the third transition state in the aqueous cleavage of the Ge-Ge bond of GeH2F-GeH3 (a cluster model of germanium) by OH⁻ (3 further explicit waters, etchant at 1 mol/L, associative path; at this point: H transfer) was studied in ωB97M-V/SMD//B3LYP-D4, where its intrinsic atomic orbital charge on the central Ge equals 1.21 e and its intrinsic atomic orbital charge on the leaving Ge equals -0.09 e. transition state 2 for aqueous-phase rupture of the Ge–Si bond by H₂O in a Ge(SiH3)F2-SiH3 cluster representing SiGe (3 further explicit waters, in pure water, direct path with no adduct; at this point: 2 H transfers) was studied in ωB97M-V/SMD//B3LYP-D4, where its intrinsic atomic orbital charge on the central Ge equals 1.42 e and its intrinsic atomic orbital charge on the leaving Si equals -0.22 e. the second intermediate in the aqueous cleavage of the Ge-Si bond of Ge(SiH3)(OH)2-SiH3 (a cluster model of SiGe) by F⁻ (2 further explicit waters, etchant at 1 mol/L, associative path; at this point: with the bond broken and a new group on the center) was studied in ωB97M-V/SMD//B3LYP-D4, where its intrinsic atomic orbital charge on the central Ge equals 1.35 e, its intrinsic atomic orbital charge on the leaving Si equals -0.28 e and its Ge-F Wiberg bond order (new bond) equals 0.57. the third transition state in the aqueous cleavage of the Ge-Si bond of Ge(SiH3)(OH)2-SiH3 (a cluster model of SiGe) by F⁻ with NH4⁺ (3 further explicit waters, etchant at 1 mol/L, its parts already together, associative path; at this point: 2 H transfers) was studied in ωB97M-V/SMD//B3LYP-D4, where its intrinsic atomic orbital charge on the central Ge equals 1.37 e and its intrinsic atomic orbital charge on the leaving Si equals 0.03 e. Within ωB97M-V/SMD//B3LYP-D4, the first intermediate in the aqueous oxidation of the Ge-Ge bond of GeF3-GeH3 (a cluster model of germanium) by H2O2 (3 further explicit waters, etchant at 1 mol/L, multistep oxidation; at this point: with the bond broken and nothing in its place) is found to have an intrinsic atomic orbital charge on the central Ge of 1.02 e and an intrinsic atomic orbital charge on the leaving Ge of 0.83 e. Within ωB97M-V/SMD//B3LYP-D4, the second transition state in the aqueous cleavage of the Ge-Si bond of GeH-Si at a corner of a ten-atom cage cut from silicon and capped with H, as on a (111) face, with Si elsewhere (a cluster model of SiGe) by OH⁻ (3 further explicit waters, etchant at 1 mol/L, direct path with no adduct; at this point: H transfer) is found to have an intrinsic atomic orbital charge on the central Ge of 0.50 e and an intrinsic atomic orbital charge on the leaving Si of -0.02 e. the second transition state in the aqueous cleavage of the Ge-Ge bond of GeH(GeH3)2-GeH3 (a cluster model of germanium) by OH⁻ (3 further explicit waters, etchant at 1 mol/L, direct path with no adduct; at this point: H transfer) was studied in ωB97M-V/SMD//B3LYP-D4, where its intrinsic atomic orbital charge on the central Ge equals 0.56 e and its intrinsic atomic orbital charge on the leaving Ge equals -0.04 e. the second intermediate in the aqueous cleavage of the Ge-Ge bond of GeH(OH)2-GeH3 (a cluster model of germanium) by HF2⁻ (3 further explicit waters, etchant at 1 mol/L, associative path; at this point: with the bond broken and a new group on the center) was studied in ωB97M-V/SMD//B3LYP-D4, where its intrinsic atomic orbital charge on the central Ge equals 1.56 e, its intrinsic atomic orbital charge on the leaving Ge equals -0.37 e and its Ge-F Wiberg bond order (new bond) equals 0.62. the second intermediate in the aqueous oxidation of the Ge-Ge bond of GeF3-GeH3 (a cluster model of germanium) by peracetic acid (3 further explicit waters, etchant at 1 mol/L, multistep oxidation; at this point: with the bond broken and nothing in its place) was studied in ωB97M-V/SMD//B3LYP-D4, where its intrinsic atomic orbital charge on the central Ge equals 1.01 e and its intrinsic atomic orbital charge on the leaving Ge equals 0.83 e. Within ωB97M-V/SMD//B3LYP-D4, the fourth intermediate in the aqueous oxidation of the Ge-Si bond of Ge(OH)3-SiH3 (a cluster model of SiGe) by H2O2 (3 further explicit waters, etchant at 1 mol/L, multistep oxidation; at this point: with the bond broken and nothing in its place) is found to have an intrinsic atomic orbital charge on the central Ge of 0.86 e and an intrinsic atomic orbital charge on the leaving Si of 1.03 e. the third transition state in the aqueous cleavage of the Ge-Si bond of Ge(SiH3)(OH)2-SiH3 (a cluster model of SiGe) by F⁻ (1 further explicit water, etchant at 1 mol/L, associative path; at this point: H transfer) was studied in ωB97M-V/SMD//B3LYP-D4, where its intrinsic atomic orbital charge on the central Ge equals 1.34 e and its intrinsic atomic orbital charge on the leaving Si equals -0.03 e. the third transition state in the aqueous cleavage of the Ge-Si bond of Ge(OSiH3)2(SiH3)-SiH3 (a cluster model of SiGe under its native oxide) by F⁻ (3 further explicit waters, etchant at 1 mol/L, associative path; at this point: H transfer) was studied in ωB97M-V/SMD//B3LYP-D4, where its intrinsic atomic orbital charge on the central Ge equals 1.32 e and its intrinsic atomic orbital charge on the leaving Si equals -0.12 e. Within ωB97M-V/SMD//B3LYP-D4, the second intermediate in the aqueous oxidation of the Ge-Si bond of GeH(SiH3)F-SiH3 (a cluster model of SiGe) by H2O2 (3 further explicit waters, etchant at 1 mol/L, multistep oxidation; at this point: with the bond broken and nothing in its place) is found to have an intrinsic atomic orbital charge on the central Ge of 0.08 e and an intrinsic atomic orbital charge on the leaving Si of 1.02 e. the third transition state in the aqueous cleavage of the Ge-H bond of Ge(SiH3)2(OH)-H (a cluster model of SiGe) by OH⁻ (3 further explicit waters, etchant at 1 mol/L, associative path; at this point: H transfer) was studied in ωB97M-V/SMD//B3LYP-D4, where its intrinsic atomic orbital charge on the central Ge equals 0.82 e and its intrinsic atomic orbital charge on the leaving H equals -0.49 e. Within ωB97M-V/SMD//B3LYP-D4, the second intermediate in the aqueous cleavage of the Ge-Ge bond of Ge(GeH3)2(OH)-GeH3 (a cluster model of germanium) by OH⁻ (3 further explicit waters, etchant at 1 mol/L, associative path; at this point: with the bond broken and a new group on the center) is found to have an intrinsic atomic orbital charge on the central Ge of 0.89 e and an intrinsic atomic orbital charge on the leaving Ge of -0.39 e. the transition state in the aqueous cleavage of the Ge-Si bond of Ge(GeH3)2(OH)-SiH3 (a cluster model of SiGe) by HF (3 further explicit waters, etchant at 1 mol/L, direct path with no adduct; at this point: Ge-F forms, Ge-Si breaks and 2 H transfers) was studied in ωB97M-V/SMD//B3LYP-D4, where its intrinsic atomic orbital charge on the central Ge equals 0.92 e, its intrinsic atomic orbital charge on the leaving Si equals -0.23 e and its Ge-F Wiberg bond order (forming bond) equals 0.57. the second intermediate in the aqueous cleavage of the Ge-H bond of Ge(SiH3)(OH)2-H (a cluster model of SiGe) by OH⁻ (3 further explicit waters, etchant at 1 mol/L, associative path; at this point: with the bond broken and a new group on the center) was studied in ωB97M-V/SMD//B3LYP-D4, where its intrinsic atomic orbital charge on the central Ge equals 1.29 e and its intrinsic atomic orbital charge on the leaving H equals -0.54 e. the second transition state in the aqueous cleavage of the Ge-Ge bond of GeH(GeH3)(SiH3)-GeH3 (a cluster model of SiGe) by water (3 further explicit waters, in pure water, direct path with no adduct; at this point: Ge-O breaks and H transfer) was studied in ωB97M-V/SMD//B3LYP-D4, where its intrinsic atomic orbital charge on the central Ge equals 0.47 e and its intrinsic atomic orbital charge on the leaving Ge equals -0.17 e. Within ωB97M-V/SMD//B3LYP-D4, the intermediate in the aqueous cleavage of the Ge-Si bond of GeH2(SiH3)-SiH3 (a cluster model of SiGe) by water (helped by F⁻) (3 further explicit waters, etchant at 1 mol/L, direct path with no adduct; at this point: with the bond broken and a new group on the center) is found to have an intrinsic atomic orbital charge on the central Ge of 0.65 e, an intrinsic atomic orbital charge on the leaving Si of -0.27 e and a Ge-O Wiberg bond order (new bond) of 0.73. Within ωB97M-V/SMD//B3LYP-D4, the third transition state in the aqueous cleavage of the Ge-H bond of GeH(SiH3)F-H (a cluster model of SiGe) by OH⁻ (3 further explicit waters, etchant at 1 mol/L, associative path; at this point: H transfer) is found to have an intrinsic atomic orbital charge on the central Ge of 1.04 e and an intrinsic atomic orbital charge on the leaving H of -0.46 e. Within ωB97M-V/SMD//B3LYP-D4, the second intermediate in the aqueous cleavage of the Ge-Ge bond of GeH2(GeH3)-GeH3 (a cluster model of germanium) by NH3 (3 further explicit waters, etchant at 1 mol/L, direct path with no adduct; at this point: with the bond broken and a new group on the center) is found to have an intrinsic atomic orbital charge on the central Ge of 0.59 e and an intrinsic atomic orbital charge on the leaving Ge of -0.40 e.